Ca2 Sr1 Te4 Y1 [P2/m, no. 10] by PBEsol -> Debye temperature from elastic constants 240.0 K
Ru1 Se3 Sr1 [Pnma, no. 62] by r2SCAN -> Debye temperature from elastic constants 216.0 K
Al1 Co2 Nb1 [P4/mmm, no. 123] by PBEsol -> Debye temperature from elastic constants 510.4 K
Hg2 S2 Se1 Zn1 [C2, no. 5] by vdW-DF2 (remark: doubtful: it relaxed to a cell whose proportions differ from the given one's by over 8%) -> Debye temperature from elastic constants 136.0 K
Br1 Ca4 I1 P2 [R3̄m, no. 166] by PBEsol -> Debye temperature from elastic constants 293.4 K
Bi2 Ge1 Zr6 [P6̄2m, no. 189], P-62m order with 42% unlike pairs by MACE-MPA-0 (machine-learned potential) -> Debye temperature from elastic constants 281.9 K
ZrTiNi2Si2 [P-4m2], on the lattice of ZrTiPt2Si2 by PBEsol -> Debye temperature from elastic constants 444.4 K
C1 Ge6 Si6 Sn1 [Cm, no. 8] by PET-OMAD-S (machine-learned potential) -> Debye temperature from elastic constants 389.2 K
Ge3 N8 Si1 Sn2 [Pm, no. 6] by PET-MAD-S 1.6 (machine-learned potential) -> Debye temperature from elastic constants 475.5 K
Ag2 Na1 S3 Se1 V1 [Cm, no. 8] by PBEsol -> Debye temperature from elastic constants 142.0 K
Hf3 Ni1 P1 [Cmcm, no. 63] by PBEsol -> Debye temperature from elastic constants 291.8 K
Al2 S1 Se2 [Cc, no. 9], on the lattice of Ga2SSe2 by PBEsol -> Debye temperature from elastic constants 291.9 K
Hf2InTe4 [P2/m] by r2SCAN -> Debye temperature from elastic constants 160.4 K
Au1 Ir1 S4 [P2/m, no. 10] by PBEsol -> Debye temperature from elastic constants 306.9 K
Pd2In3Bi [Fmm2] by PBEsol -> Debye temperature from elastic constants 225.3 K
Co3Ga [Fm-3m] by r2SCAN -> Debye temperature from elastic constants 437.0 K